DFT results

PuRu<sub>2</sub>Si<sub>2</sub> (#69), under biaxial strain of +3.6% in the (001) plane
functional: PBEsol
remark: not the ground state
total magnetic moment per atom: 0.00 μB per atom

Na<sub>4</sub>Au<sub>2</sub>I<sub>5</sub>Cl (#12)
functional: HSE06
formation enthalpy: -0.99 eV atom⁻¹

Fe<sub>7</sub>Cu (#225)
functional: HSE12s
theoretical energy gap: 0.00 eV

Be<sub>3</sub>HgZn<sub>3</sub>S<sub>7</sub> (#160)
functional: r2SCAN
effective mass of electrons: 0.39 m0

TaRe<sub>2</sub>S<sub>2</sub>Se<sub>4</sub> (#156)
functional: LDA
remark: doubtful: it includes the strain energy of another functional's geometry
formation enthalpy: -0.49 eV atom⁻¹

InGa3AsSb3 (P3m1)
functional: LDA
remark: doubtful: it includes the strain energy of another functional's geometry
formation enthalpy: -0.09 eV atom⁻¹

V<sub>5</sub>MnSi<sub>2</sub> (#115), uniaxial ε_[001] = +1.5%, ε<sub>⊥</sub> = 0
functional: PBEsol
theoretical energy gap: 0.00 eV

Fe2Ni5Pd5 (Pmmm), Pmmm order with 33% unlike pairs
functional: r2SCAN
total magnetic moment per atom: 0.95 μB per atom

Hf<sub>6</sub>SnBi<sub>2</sub> (#190)
functional: PET-MAD-S 1.6 (machine-learned potential)
bulk modulus B: 114 GPa

PuGe<sub>3</sub> (#123)
functional: MACE-MPA-0 (machine-learned potential)
formation enthalpy: -0.43 eV atom⁻¹

Pd<sub>8</sub>Sn<sub>3</sub> (#12), uniaxial strain ∥ [100]: +3%
functional: WC
remark: doubtful: the average over energy may be far from the value at the Fermi level itself, and can even change the other way
N(E) within ~0.4 eV of E<sub>F</sub>: 0.459 states/eV per atom

Mn<sub>2</sub>RuGa (#123), external pressure of 2 GPa
functional: r2SCAN
V/N: 13.6 A^3/atom

Zr6CuGa2 (P-62m)
functional: MACE-MPA-0 (machine-learned potential)
stiffness matrix element C44: 50.69 GPa
Poisson's ratio from the Hill-averaged bulk and shear moduli: 0.333
longitudinal wave velocity of the polycrystalline aggregate: 4.783 km s⁻¹
polycrystalline transverse sound velocity: 2.394 km s⁻¹
Debye temperature from elastic constants: 295.2 K

Hf<sub>2</sub>SnSiO<sub>8</sub> (#10)
functional: MACE-MPA-0 (machine-learned potential)
remark: without LO-TO splitting
highest optical phonon frequency at Γ: 816 1/cm

Sr2ZnH6 (P-3m1)
functional: mBEEF
formation enthalpy: -0.37 eV atom⁻¹

InAl<sub>3</sub>AsSb<sub>3</sub> (#38)
functional: r2SCAN
V/N: 29.2 A^3/atom

MnIr<sub>2</sub>Al<sub>3</sub> (#123)
functional: MACE-MPA-0 (machine-learned potential)
lowest optical phonon frequency at Γ (imaginary shown as negative): 82.10 1/cm

BaCuGa2 (Cmcm)
functional: r2SCAN
theoretical energy gap: 0.00 eV

SrCu<sub>2</sub>GeSb<sub>2</sub> (#164)
functional: HSE06
bulk modulus B: 55 GPa

Ga<sub>2</sub>STe<sub>2</sub> (#44), under biaxial strain of -1.5% in the (100) plane
functional: optB88-vdW
directionally averaged hole effective mass (harmonic mean): 0.293 m0

TaV<sub>3</sub>Co<sub>4</sub>Si<sub>4</sub> (#6)
functional: r2SCAN
V/N: 12.1 A^3/atom

CoGaAl (#131)
functional: BEEF-vdW
N(E) within ~0.2 eV of E<sub>F</sub>: 0.523 states/eV per atom
isotropic shear modulus μ (Hill approximation): 68.71 GPa
Young's modulus E in the Hill approximation: 172.4 GPa
stiffness matrix element C11: 238.8 GPa
stiffness matrix element C12: 22.63 GPa
stiffness matrix element C13: 64.01 GPa

TiPtAu<sub>7</sub> (#44)
functional: PBEsol
remark: doubtful: it relaxed to a cell whose proportions differ from the given one's by over 8%
N(E) within ~0.2 eV of E<sub>F</sub>: 0.790 states/eV per atom
isotropic shear modulus μ (Hill approximation): 18.80 GPa
Young's modulus E in the Hill approximation: 54.46 GPa
Poisson's ratio from the Hill-averaged bulk and shear moduli: 0.448
longitudinal wave velocity of the polycrystalline aggregate: 3.334 km s⁻¹
polycrystalline transverse sound velocity: 1.022 km s⁻¹

Pb<sub>4</sub>SnSe<sub>2</sub>Te<sub>3</sub> (#44)
functional: HSE06
longest Sn bond length in the first coordination shell: 3.193 angstrom